First-principles data

DFT-PBE run on LaYScAlO6 (R3) (remark: doubtful: the cell and its end members may not have kept one structure) finished: ΔE_mix vs. R-3 La2ScAlO6 and R-3 Y2ScAlO6 = 4.535 meV/atom